Compound	System	Functional	Remark	C_Q(¹¹⁵In) [MHz]
InGaZnO4 in the amorphous phase	In atom (bonded to 5 O; to 6 O without the defect; 2.59 Å from the defect) at an O vacancy (charge 0; the missing O was bonded to 3 In and 1 Ga; nearest metals Ga at 1.4 Å, In at 1.9 Å, In at 2.2 Å, In at 2.6 Å and Ga at 3.4 Å)	LAK on r²SCAN geometries	such values missed their lab check, which had only other elements; a learned potential made the glass	-144